First-principles data

At the r2SCAN+rVV10 level, the reaction Hf(MeCp)2Me(OMe) → Hf(MeCp)2(OMe)* + Me* (Hf(MeCp)2Me(OMe) = methoxo(methyl)bis(methylcyclopentadienyl)hafnium) on hydroxylated monoclinic ZrO₂(1̄11) with 4.5 bridging OH nm⁻² (1.33 nm² cell) shows a Hf–O separation at the saddle point for the bond that forms of 2.09 Å, a C–Zr separation at the saddle point for the bond that forms of 2.64 Å, a dTS(Hf–C) of the bond cleaved in the reaction of 3.02 Å and a lower bound on the magnitude of the imaginary vibrational frequency at the transition state of 441 1/cm.

At the transition-state theory on HSE06-D3(BJ)//r2SCAN+rVV10 level, the reaction O-H* + Ru(EtCp)(NC4H4) → O-Ru(EtCp)* + pyrrole (Ru(EtCp)(NC4H4) = (ethylcyclopentadienyl)(pyrrolyl)ruthenium) at a full inhibitor layer of acetic acid (bound by AcOH + OH* → C2H3O2* + H2O; 3.4 per nm²) on a-SiO₂ with an OH site density of 4.1 sites/nm² (1.45 nm² cell, gas at 10 Pa) (remark: not checked against measurements; from a constrained structure, not a true saddle; one patch of a glass that a learned potential made; the separated products may be too high; the slab has a lower form; with estimated vibrations) shows a common logarithm of the net per-site reaction rate in s⁻¹ at 150 °C, competition from other reactions ignored of -25.0, a common logarithm of the net per-site reaction rate in s⁻¹ at 250 °C, competition from other reactions ignored of -20.7 and a common logarithm of the net per-site reaction rate in s⁻¹ at 350 °C, competition from other reactions ignored of -17.7.

According to r2SCAN with HSE06 band edges, Znᵢ in ceria (CeO₂) (Fm3̄m) (with the pure elements as reservoirs) (remark: a lower state may be missing; not checked against measurements) has a formation energy for EF in the middle of the band gap of 0.54 eV and a preferred defect charge q with the electron chemical potential at mid-gap of 2 e.

According to ωB97X-D3(BJ), the gas-phase reaction MoH2Cp2 + HOSiH2OSiH2OH → MoH(OSiH2OSiH2OH)Cp2 + H2 (second reactant: a molecular model of a pair of neighbouring silanols; surface modeled: silica) has an order of the new H–H bond in the second reaction product from Mayer analysis of 1.00.

According to r²SCAN, an O atom (bonded to 1 In and 4 Zn; 2.91 Å from the defect) at an O vacancy holding two H (charge +2; as one H on metal and a hydroxyl; the missing O was bonded to 2 In, 1 Ga and 1 Zn; nearest metals In at 2.0 Å, In at 2.2 Å, Ga at 2.2 Å, Zn at 2.9 Å and Ga at 3.4 Å) in amorphous In-Ga-Zn oxide (In:Ga:Zn = 3:1:2) (remark: such values missed their lab check; a learned potential made the glass) has an electric quadrupole coupling constant C_Q of the O-17 nucleus of 1.53 MHz and an electric field gradient asymmetry parameter of 0.19.

At the B2GP-PLYP-D3(BJ)//ωB97X-D3(BJ) level, dissociative electron capture by TaO(NH₂)₃ in the gas phase giving TaO(NH₂)₂ + NH₂⁻ (remark: not checked against measurements) shows a thermodynamic threshold energy at 0 K of 3.83 eV.

According to HSE06 (relaxed in HSE06), V_O defect in amorphous In-Ga-Zn oxide, In/Ga/Zn = 2/1/1 (171-atom sample no. 4) (remark: a learned potential made the glass; not checked against measurements; the RPA puts such levels lower in energy; corrected for the glass's own relaxation) has a defect level +2/0 below EC (positive = below the CBM), with each charge state at its minimum-energy site of -0.32 eV.

At the PBEsol on rescaled r2SCAN geometries level, a free-standing 1.71 nm diameter [100] nanowire of NiAl (Pm-3m) (56 atoms per repeat, as Al28Ni28, 300 K, current along the wire) (remark: not checked against measurements) shows a ballistic Landauer conductance of 24.0 G₀, an area-specific ballistic conductance G_bal/A of 0.809 ×10¹⁵ S/m², a per-area ballistic conductance ratio (G/A)/(G/A)_bulk of 0.813 and a σ/σ_bulk in the constant relaxation time approximation with τ = τ_bulk of 0.448.

According to scalar-relativistic LDA, the Na + Tl system (two neutral atoms in free space) (lowest electronic state found, relative to the separate atoms) (remark: not checked against measurements; lacks spin-orbit coupling, which matters here) has an interaction potential at an internuclear distance of 0.9 Å of 178.3 eV, an interaction potential at an internuclear distance of 1 Å of 115.6 eV, an interaction potential at an internuclear distance of 1.1 Å of 74.51 eV, an interaction potential at an internuclear distance of 1.2 Å of 48.45 eV, an interaction potential at an internuclear distance of 1.3 Å of 31.93 eV and an interaction potential at an internuclear distance of 1.4 Å of 21.35 eV.

At the r2SCAN-D4//ωB97X-D3(BJ) level, the gas-phase dissociation AuMe(CNMe) → Au(CNMe) + CH3 (CNMe: methyl isocyanide) (remark: not checked against measurements) shows a D_0 of 3.34 eV.

According to GGA-PBEsol, Zr_C in 3C-SiC (charge +2, Zr relaxed off the site, like an interstitial beside a vacancy) (remark: from a small supercell, whose images affect the defect strongly) has a minimum principal value of the onsite force-constant tensor Φii of the zirconium atom of 24.0 eV/Å², a middle eigenvalue of the on-site force-constant matrix of Zr of 35.3 eV/Å² and a largest eigenvalue of the on-site force-constant matrix of Zr of 35.3 eV/Å².

At the ωB97M-V//ωB97X-D3(BJ) level, gaseous Ru(acac)2(CO)⁺ (cation of: bis(acetylacetonato)(carbonyl)ruthenium) shows a 2S+1 (ground state) of 2.

According to HISS, interstitial H near the monoclinic HfO₂(001)/amorphous SiO₂ interface (6.3 Å into the amorphous SiO2 from interface 1, bonded to 1 O at charge +1, bonded to 1 Si at charge -1) (remark: one site in one model; a metastable level in HSE06; the same calculation in HSE06 missed its lab check) has a Fermi level above the monoclinic HfO₂ VBM at which charge states +1 and 0 have equal formation energy of 5.18 eV.

According to transition-state theory on optB88-vdW//r2SCAN+rVV10, the reaction Ru(EtCp)2 → Ru(EtCp)* + EtCp* (Ru(EtCp)2 = bis(ethylcyclopentadienyl)ruthenium) at a full inhibitor layer of ethanol (bound by EtOH → C2H5O* + ½ H2; 6.7 per nm²) on W(110) (clean surface) (1.48 nm² cell, gas at 10 Pa) (remark: not checked against measurements; from a constrained structure, not a true saddle; the inhibitors move aside, over an unknown barrier; with estimated vibrations) has a log10 of the forward rate constant from the adsorbed state (s⁻¹) at 250 °C of -60.2.

According to r²SCAN, Zn diffusion along the Σ5 (310)[001] symmetric tilt grain boundary in fcc Cu (remark: this method missed its lab check; may depend on the cell's width) has an activation enthalpy of diffusion in the [13̄0] direction, including any defect formation enthalpy of 1.08 eV, an activation energy in the easiest direction minus the bulk value of -1.10 eV and a difference between grain-boundary and bulk activation energies plus segregation energy (lowest-barrier direction) of -1.28 eV.

At the r2SCAN+rVV10 level, one H2 molecule in non-crystalline InGaZnO₄ (at one cell's lowest site, centred 2.5 Å from the nearest atom of the undisturbed glass, closest contact H to O 2.20 Å, at rest) (remark: a learned potential made the glass; for the intact gas, which may also react with the glass) shows a net charge of the molecule from Bader analysis of -0.01 e, a bond length of the molecule of 0.757 Å, a largest single-atom displacement of the glass network of 0.07 Å and a strain energy of the glass network of 0.02 eV.